Computed values

Task: estimate the BEEF-vdW result for Mn$_{3}$Sn (Pm$\bar{3}$n) (remark: not the ground state).
Answer: net spin moment 2.60 Bohr magnetons per atom

Task: estimate the r2SCAN result for a two-dimensional crystal of Ge$_{2}$SeTe.
Answer: electron effective mass m* 0.10 mₑ